Formula	Space group	Case	Method	Remark	Result
Hf2Nb2CN3	P4/mmm	Ti substituting for Hf (next to 6 N), 1 in 8	GGA-PBEsol	-	density of states within about 0.4 eV of the Fermi level 0.402 states/eV per atom
monoclinic CsCo3O6 (cesium cobalt oxide)	No. 12	(100) slab, 9.4 Å thick layer	HISS	doubtful: this k-mesh is coarse for a metal	ionization potential 6.6 eV
trigonal intermetallic Au3Cu5Sn8	No. 156	neutral Sn-site vacancy (V_Sn) (site 6 of 8), cell size N_atoms = 48	HISS	-	density of states within about 0.4 eV of the Fermi level 0.286 states/eV per atom
cubic intermetallic VNi2Ga	No. 225	W at the vanadium position (W_V), 1 out of 8	vdW-DF2	doubtful: it includes the strain energy of another functional's geometry	substitution energy 1.0 eV
LaYAgCu	P4mm	-	BEEF-vdW	-	density of states within about 0.2 eV of the Fermi level 0.948 states/eV per atom
(110) tetragonal intermetallic Ir2ZnGa surface	No. 123	10.6 Å thick layer	r²SCAN+SOC	-	surface energy 2.0 J/m²
monoclinic Al2In4NP5	No. 6	Si at the Al position (Si_Al) (site 2 of 2), 1 out of 4	r²SCAN+rVV10	-	substitution energy 1.6 eV
triclinic Cl3Ga2I5Y2	No. 1	-	r²SCAN+rVV10	-	formation energy -1.6 eV per atom
PdCuAl2	P4/mmm	neutral Cu-on-Pd antisite, 32-atom cell	WC	-	density of states within about 0.4 eV of the Fermi level 0.212 states/eV per atom
rhombohedral I6Li2Se	No. 148	ultrathin sheet, layer count 3	MS0	-	ionization potential 6.6 eV
rhombohedral ScCr2AlO6 (scandium chromium aluminum oxide)	No. 146	neutral Li in an interstitial position (Li_i), cell size N_atoms = 40	LDA+U	-	net spin moment of the cell 25 μB; largest spin moment on one atom 3.037 μB
2H-elemental silver	-	substitutional Al dopant (Al_Ag), 1 out of 36	GGA-PBEsol	doubtful	substitution energy -0.7 eV
InCrO3	R-3	(0001) surface, 9.4 Å film	HSE	-	largest spin moment on one atom 2.616 μB
monoclinic Cs3K2NaAs2 (cesium potassium sodium arsenide)	No. 12	-	SevenNet-l3i5 (machine-learned potential)	-	volume 48 Å³ per atom
(010) orthorhombic CP2Sc4 surface	No. 55	15.5 Å thick layer	vdW-DF3-opt2	-	work function 3.2 eV
rhombohedral In3Ga3AlP7 (indium gallium aluminum phosphide)	No. 160	Cd at the In position (Cd_In) (site 3 of 3), 1 out of 9	HSE	doubtful: it includes the strain energy of another functional's geometry	substitution energy 1.4 eV